DFT results

We ran DFT-r2SCAN on FrSc(CO3)2 (C2/c) and found that its n(Sc 3d) per atom summed over filled states is 1.2, its occupied Sc 3d band centre relative to the VBM is -3.96 eV, its n(C 2p) per atom summed over filled states is 1.4, its occupied C 2p band centre relative to the VBM is -6.17 eV, its n(O 2p) per atom summed over filled states is 4.8 and its occupied O 2p band centre relative to the VBM is -3.14 eV.
When C$_{4}$H$_{8}$B$_{8}$N$_{2}$ (C2/c) is calculated with r²SCAN+rVV10, the n(N 2p) per atom summed over filled states is 3.4 and the occupied N 2p band centre relative to the VBM is -1.28 eV.
We ran r²SCAN+U on RaCrP$_{2}$O$_{7}$ (P$\bar{1}$) and found that its n(Cr 3d) per atom summed over filled states is 4.4, its occupied Cr 3d band centre relative to the VBM is -1.24 eV, its n(P 3p) per atom summed over filled states is 1.1, its occupied P 3p band centre relative to the VBM is -7.31 eV, its n(O 2p) per atom summed over filled states is 5.1 and its occupied O 2p band centre relative to the VBM is -4.95 eV.
When Na$_{2}$CuV$_{2}$O$_{4}$F$_{6}$·2H$_{2}$O (P2$_{1}$/c) is calculated with r²SCAN+U, the n(H 1s) per atom summed over filled states is 0.3, the occupied H 1s band centre relative to the VBM is -7.20 eV, the n(F 2p) per atom summed over filled states is 5.6 and the occupied F 2p band centre relative to the VBM is -3.26 eV.